We ran r2SCAN+U on ZrTiMoO$_6$ [Pc] and found that its electron density of states mass is 0.89 m_e, its effective density of conduction states at 300 K is 2.1e+19 per cm³, its distance to the next conduction band of its spin is 0.41 eV, its distance to the conduction bottom of the other spin is 0.72 eV, its hole mass is 2.4 m_e and its hole density of states mass is 1.7 m_e.
We ran r2SCAN+rVV10 on C14H6Dy2K2O18 [P-1] and found that its electron density of states mass is 9.0 m_e, its effective density of conduction states at 300 K is 6.8e+20 per cm³, its distance to the next conduction band is 0.37 eV, its hole mass is 8.3 m_e, its hole density of states mass is 7.0 m_e and its effective density of valence states at 300 K is 4.6e+20 per cm³.
When Cs$_2$NaGdSb$_2$ [Ibam] is calculated with r2SCAN+rVV10, the electron density of states mass is 1.9 m_e, the effective density of conduction states at 300 K is 6.5e+19 per cm³, the distance to the next conduction band of its spin is 0.00 eV, the hole mass is 1.1 m_e, the hole density of states mass is 2.0 m_e and the effective density of valence states at 300 K is 6.9e+19 per cm³.
We ran r²SCAN on Na$_5$V$_2$N$_5$ [C2/m] and found that its electron density of states mass is 7.4 m_e, its effective density of conduction states at 300 K is 5.1e+20 per cm³, its distance to the next conduction band is 0.01 eV, its hole mass is 1.7 m_e, its hole density of states mass is 8.2 m_e and its effective density of valence states at 300 K is 5.9e+20 per cm³.
When K$_3$AgCr$_2$O$_8$ [P$\bar{3}$m1] is calculated with r²SCAN, the electron density of states mass is 12 m_e, the effective density of conduction states at 300 K is 1e+21 per cm³, the distance to the next conduction band is 0.04 eV, the hole mass is 18 m_e, the hole density of states mass is 20 m_e and the effective density of valence states at 300 K is 2.3e+21 per cm³.
We ran r²SCAN on Pm2MgTiO6 [P21/c] and found that its electron density of states mass is 3.1 m_e, its effective density of conduction states at 300 K is 1.4e+20 per cm³, its distance to the next conduction band is 0.00 eV, its hole mass is 3.4 m_e, its hole density of states mass is 4.7 m_e and its effective density of valence states at 300 K is 2.6e+20 per cm³.
When BaPbO2 [P21/c] is calculated with r²SCAN, the electron density of states mass is 1.0 m_e, the effective density of conduction states at 300 K is 2.6e+19 per cm³, the distance to the next conduction band is 0.50 eV, the hole mass is 0.77 m_e, the hole density of states mass is 1.8 m_e and the effective density of valence states at 300 K is 6e+19 per cm³.
When SrAu$_2$SnSe$_4$ [I222] is calculated with r2SCAN+rVV10, the electron density of states mass is 0.43 m_e, the effective density of conduction states at 300 K is 7e+18 per cm³, the distance to the next conduction band is 1.18 eV, the hole mass is 0.58 m_e, the hole density of states mass is 0.78 m_e and the effective density of valence states at 300 K is 1.7e+19 per cm³.
When Ra$_3$Tc$_2$O$_8$ [R$\bar{3}$m] is calculated with r²SCAN, the electron density of states mass is 3.3 m_e, the effective density of conduction states at 300 K is 1.5e+20 per cm³, the distance to the next conduction band of its spin is 0.04 eV, the hole mass is 9.2 m_e, the hole density of states mass is 12 m_e and the effective density of valence states at 300 K is 9.8e+20 per cm³.
When Rb$_2$Cd$_2$Te$_2$Se [C2/m] is calculated with r2SCAN+rVV10, the electron density of states mass is 0.31 m_e, the effective density of conduction states at 300 K is 4.2e+18 per cm³, the distance to the next conduction band is 0.79 eV, the hole mass is 1.0 m_e, the hole density of states mass is 2.4 m_e and the effective density of valence states at 300 K is 9.3e+19 per cm³.
When ErPO4 [I41/amd] is calculated with r²SCAN, the electron density of states mass is 2.0 m_e, the effective density of conduction states at 300 K is 7e+19 per cm³, the distance to the next conduction band is 0.13 eV, the hole mass is 3.0 m_e, the hole density of states mass is 4.1 m_e and the effective density of valence states at 300 K is 2.1e+20 per cm³.
When C$_{15}$H$_{10}$N$_2$O [P$\bar{1}$] is calculated with r2SCAN+rVV10, the electron density of states mass is 8.6 m_e, the effective density of conduction states at 300 K is 6.3e+20 per cm³, the distance to the next conduction band is 0.08 eV, the hole mass is 10 m_e, the hole density of states mass is 7.7 m_e and the effective density of valence states at 300 K is 5.3e+20 per cm³.
When BaCuO$_2$(O$_2$) [P$\bar{1}$] is calculated with r²SCAN, the electron density of states mass is 5.9 m_e, the effective density of conduction states at 300 K is 3.6e+20 per cm³, the distance to the next conduction band of its spin is 0.39 eV, the hole mass is 3.6 m_e, the hole density of states mass is 5.7 m_e and the effective density of valence states at 300 K is 3.4e+20 per cm³.
We ran r2SCAN+rVV10 on CsLa2CuSe4 [Cmcm] and found that its electron density of states mass is 0.87 m_e, its effective density of conduction states at 300 K is 2e+19 per cm³, its distance to the next conduction band is 0.00 eV, its hole mass is 2.6 m_e, its hole density of states mass is 4.7 m_e and its effective density of valence states at 300 K is 2.5e+20 per cm³.
We ran r2SCAN+rVV10 on TlCuSbBr$_6$ [C2] and found that its electron density of states mass is 9.6 m_e, its effective density of conduction states at 300 K is 7.4e+20 per cm³, its distance to the next conduction band of its spin is 2.24 eV, its hole mass is 2.4 m_e, its hole density of states mass is 4.2 m_e and its effective density of valence states at 300 K is 2.1e+20 per cm³.
When C14H12AgN3O5 [P-1] is calculated with r2SCAN+rVV10, the electron density of states mass is 8.1 m_e, the effective density of conduction states at 300 K is 5.8e+20 per cm³, the distance to the next conduction band is 0.27 eV, the hole mass is 35 m_e, the hole density of states mass is 15 m_e and the effective density of valence states at 300 K is 1.5e+21 per cm³.
We ran r²SCAN on Pu$_2$Ti$_2$O$_7$ [C2/m] and found that its electron density of states mass is 6.4 m_e, its effective density of conduction states at 300 K is 4.1e+20 per cm³, its distance to the next conduction band of its spin is 0.03 eV, its hole density of states mass is 22 m_e, its effective density of valence states at 300 K is 2.5e+21 per cm³ and its distance to the next valence band of its spin is 0.02 eV.
We ran r²SCAN on Nb$_2$Fe$_2$BiSb [Pm] and found that its electron density of states mass is 0.55 m_e, its effective density of conduction states at 300 K is 1e+19 per cm³, its distance to the next conduction band is 0.03 eV, its hole mass is 1.1 m_e, its hole density of states mass is 3.1 m_e and its effective density of valence states at 300 K is 1.4e+20 per cm³.
We ran r2SCAN+rVV10 on Rb$_3$CeSm$_3$Se$_8$ [R$\bar{3}$m] and found that its electron density of states mass is 28 m_e, its effective density of conduction states at 300 K is 3.8e+21 per cm³, its distance to the next conduction band is 0.16 eV, its hole mass is 1.1 m_e, its hole density of states mass is 2.2 m_e and its effective density of valence states at 300 K is 8.3e+19 per cm³.
When C$_{14}$H$_{18}$N$_4$O$_4$S$_2$ [P$\bar{1}$] is calculated with r2SCAN+rVV10, the electron density of states mass is 8.0 m_e, the effective density of conduction states at 300 K is 5.6e+20 per cm³, the distance to the next conduction band is 0.65 eV, the hole mass is 26 m_e, the hole density of states mass is 14 m_e and the effective density of valence states at 300 K is 1.3e+21 per cm³.
When C$_7$H$_4$N$_2$F$_2$ [P$\bar{1}$] is calculated with r2SCAN+rVV10, the electron density of states mass is 9.0 m_e, the effective density of conduction states at 300 K is 6.8e+20 per cm³, the distance to the next conduction band is 0.03 eV, the hole mass is 27 m_e, the hole density of states mass is 15 m_e and the effective density of valence states at 300 K is 1.5e+21 per cm³.
When Li$_3$PuSe$_3$ [R$\bar{3}$] is calculated with r²SCAN, the electron density of states mass is 21 m_e, the effective density of conduction states at 300 K is 2.4e+21 per cm³, the distance to the next conduction band of its spin is 0.02 eV, the hole density of states mass is 26 m_e, the effective density of valence states at 300 K is 3.3e+21 per cm³ and the distance to the next valence band of its spin is 0.04 eV.
When RbBi3O4I2 [Amm2] is calculated with r²SCAN, the electron density of states mass is 0.81 m_e, the effective density of conduction states at 300 K is 1.8e+19 per cm³, the distance to the next conduction band is 0.70 eV, the hole mass is 1.1 m_e, the hole density of states mass is 2.5 m_e and the effective density of valence states at 300 K is 1e+20 per cm³.
We ran r²SCAN on Li$_2$HfZrPt$_2$Ga$_2$ [P$\bar{4}$m2] and found that its electron density of states mass is 3.4 m_e, its effective density of conduction states at 300 K is 1.6e+20 per cm³, its distance to the next conduction band is 0.00 eV, its hole mass is 0.74 m_e, its hole density of states mass is 4.9 m_e and its effective density of valence states at 300 K is 2.7e+20 per cm³.